r2SCAN meta-GGA gives YPd7Si2 (I4/mmm) an interband ε2 (0.5 eV) of 53, an interband ε2 (0.75 eV) of 35, an interband ε2 (1 eV) of 19, an interband ε2 (1.25 eV) of 14, an interband ε2 (1.5 eV) of 17 and an interband ε2 (2 eV) of 22.
r²SCAN+rVV10 predicts that Ba3Ta2S7 (Cmmm) has an interband ε2 (0.5 eV) of 1.9, an interband ε2 (0.75 eV) of 9.2, an interband ε2 (1 eV) of 8.8, an interband ε2 (1.25 eV) of 3.5, an interband ε2 (1.5 eV) of 1.1 and an interband ε2 (2 eV) of 2.5.
r²SCAN+rVV10 predicts that AuInBi (C2/m) has an interband ε2 (0.5 eV) of 97, an interband ε2 (0.75 eV) of 74, an interband ε2 (1 eV) of 51, an interband ε2 (1.25 eV) of 38, an interband ε2 (1.5 eV) of 39 and an interband ε2 (2 eV) of 22.
r2SCAN meta-GGA predicts that MgCuZn11 (C2/m) has an interband ε2 (3 eV) of 11 and an interband ε2 (5 eV) of 2.6.
r2SCAN meta-GGA predicts that La3Ir4Zn4 (Immm) has an interband ε2 (3 eV) of 15 and an interband ε2 (5 eV) of 6.9.
r2SCAN meta-GGA predicts that CaAg2As2 (I4/mmm) has an interband ε2 (3 eV) of 8.6 and an interband ε2 (5 eV) of 10.
r2SCAN meta-GGA gives Heusler Co2TiSn (Fm-3m) an interband ε2 (3 eV) of 19 and an interband ε2 (5 eV) of 9.9.
r2SCAN meta-GGA gives Hf4N3 (C2/m) an interband ε2 (3 eV) of 8.6 and an interband ε2 (5 eV) of 8.2.